Computed values

a-HfO₂ functionalized with OH at 6.7 groups/nm², F atom (bonded to Xe; accepting an H bond from O) of intact adsorbed XeF2, coverage 0.84 per nm² / HSE06 ΔSCF on r²SCAN+rVV10 geometries (remark: not checked against measurements; one small patch, and a learned potential made the glass; at best metastable, as a reacted form is lower; less sure, as electrons probably drifted into a level that the hole pulls down) / F 1s core-level shift (CLS) from the line of F bound to Xe in gas-phase XeF₂: -1.08 eV
silicon (100) surface (2×1) whose dimers each carry one hydrogen atom and one OH group, with all the groups on the same side of the row, F atom (bonded to Si of the surface; one of 3 alike) of reacted ClF3 (split into Cl (on Si) and 3 × F (on Si)), coverage 0.85 per nm² / HSE06 ΔSCF on r²SCAN+rVV10 geometries (remark: not checked against measurements; other products may be lower) / F 1s binding energy shift relative to the average over inequivalent F atoms bonded to Cl in gas-phase ClF₃: -3.56 eV
hydroxylated α-Al2O3(0001), with 15.3 bridging OH per nm², F atom (bonded to W; accepting an H bond from O; one of 4 alike) of intact adsorbed WOF4, coverage 0.73 per nm² / r²SCAN ΔSCF on r²SCAN+rVV10 geometries (remark: not checked against measurements; less sure, as electrons probably drifted into a level that the hole pulls down) / F 1s core-level shift (CLS) from the line of F bound to W in gas-phase WOF₄: -2.26 eV / screening contribution to the F 1s binding energy shift with respect to F bound to W in gaseous WOF₄: -1.08 eV